Simulation summary

With DFT-HSE06, we obtain for C on O's site in wurtzite BeO (P63mc) (remark: the host's gap may be too narrow) a transition level above valence band (+4/+3) of 1.83 eV, a transition level below conduction band (+4/+3) of 7.74 eV, a transition level above valence band (+1/0) of 2.93 eV, a transition level below conduction band (+1/0) of 6.63 eV, a transition level above valence band (0/-1) of 4.20 eV and a transition level below conduction band (0/-1) of 5.37 eV.
Calculations on zinc- and titanium-codoped wurtzite AlN, with 8.33% and 8.33% of cation sites occupied, respectively ((0001) film at -2% biaxial strain, one quasi-random Al40Zn4Ti4N48 cell) with DFT (LDA) (remark: not checked against measurements) yield a lattice constant a of 3.057 Å and a lattice constant c of 5.024 Å.
With DFT-r2SCAN, we obtain for an In atom (bonded to 6 O; 3.91 Å from the defect) at interstitial H (charge +1; as a hydroxyl; nearest metals In at 2.3 Å, In at 2.5 Å, In at 2.6 Å, Ga at 2.6 Å and In at 3.2 Å) in amorphous In-Ga-Zn-O (In:Ga:Zn = 5:1:3) (remark: such values missed their lab check, which had only other elements; a learned potential made the glass) a quadrupole coupling C_Q of ¹¹⁵In of -103 MHz and a field-gradient asymmetry η of 0.55.
With ωB97X-D3(BJ), we obtain for the reactant complex of the gas-phase abstraction Rh(C2H4)2(acac) + H → Rh(CH3C(O)CHC(CH2)O)(C2H4)2 + H2 (doublet; acac: acetylacetonate) a C-H distance (bond that the reaction breaks) of 1.10 Å, a C-H Mayer bond order (bond that the reaction breaks) of 0.96, a H-H distance (bond that the reaction forms) of 4.45 Å and a H-H Mayer bond order (bond that the reaction forms) of 0.00.
Calculations on the gas-phase reaction WF6 + Si(OH)2(OSiH3)2 → W(OSi(OH)(OSiH3)2)F5 + HF (second reactant: a molecular model of a geminal silanol; surface modeled: silica) with transition-state theory with Eckart tunneling on ωB97M-V//ωB97X-D3(BJ) (remark: not checked against measurements) yield a log10 of the reaction probability per collision (100 °C, high-pressure limit) of -13.8, a log10 of the reaction probability per collision (200 °C, high-pressure limit) of -12.3, a log10 of the reaction probability per collision (300 °C, high-pressure limit) of -11.3 and a log10 of the reaction probability per collision (400 °C, high-pressure limit) of -10.6.
With DFT-HSE06, we obtain for an aluminum vacancy (V_Al) in α-Al₂O₃ (charge +1, spin 1, about C1 symmetry, nucleus: Al with 6 O at 1.84 to 1.96 Å, 1.91 Å from the atom with the most spin) (remark: the state is in doubt) a quadrupole coupling eQVzz/h of ²⁷Al of 6.55 MHz, a field-gradient asymmetry η of 0.31, a net spin on the atom (in its Voronoi cell) of -0.005 electrons, a net s spin on the atom (in its PAW sphere) of -0.002 electrons, a net p spin on the atom (in its PAW sphere) of -0.003 electrons and a net d spin on the atom (in its PAW sphere) of -0.001 electrons.
Calculations on a Ga atom (bonded to 5 O; 3.72 Å from the defect) at an O vacancy (charge 0; the missing O was bonded to 3 In; nearest metals In at 1.6 Å, In at 2.0 Å, In at 2.2 Å, Ga at 3.0 Å and Zn at 3.2 Å) in amorphous In-Ga-Zn-O (In:Ga:Zn = 4:2:3) with HSE06 on r²SCAN geometries (remark: such values missed their lab check; a learned potential made the glass) yield a quadrupole coupling C_Q of ⁷¹Ga of 18.1 MHz.
Calculations on CHNH₂(ads) → NH₂(ads) + CH(ads) on mixed-terminated (Al/Ir) IrAl(110) with r²SCAN+rVV10//rev-vdW-DF2 (remark: not checked against measurements) yield a reaction energy (each species adsorbed separately) of 0.18 eV.
With optB88-vdW//PBE0-D3(BJ), we obtain for the gas-phase reaction CH3CH(CH3)NCHCHO → CH3CHNCHCHO + CH3 a reaction enthalpy at 298 K of 266.8 kJ/mol.
Calculations on the gas-phase ion-pair formation e⁻ + ZrCl4(AsH3) → ZrCl3(AsH3)⁺ + Cl⁻ + e⁻ with ωB97M-V//ωB97X-D3(BJ) (remark: not checked against measurements) yield a thermochemical threshold energy at 0 K of 7.62 eV.
With HSE06 on r²SCAN geometries, we obtain for an O atom (bonded to 3 In and 1 Zn; 3.80 Å from the defect) at interstitial H (charge +1; as a hydroxyl; nearest metals Zn at 2.4 Å, Zn at 2.5 Å, Zn at 2.6 Å, Zn at 2.6 Å and Zn at 2.7 Å) in a-In-Zn-O (cation ratio In:Zn = 1:5) (remark: such values missed their lab check; a learned potential made the glass; includes a lasting rearrangement of the glass; the sign means little, as η is near 1) a quadrupole coupling C_Q of ¹⁷O of -2.70 MHz.
Calculations on H₂O on SiCl-covered, Si-terminated CoSi₂(111) (SiCl coverage 5.4 nm⁻²) (1.12 nm² cell) with rev-vdW-DF2 yield a net Bader charge on the adsorbate of -0.06 e, a work function change on adsorption of -0.26 eV and a highest harmonic wavenumber of the adsorbate of 3433 cm-1.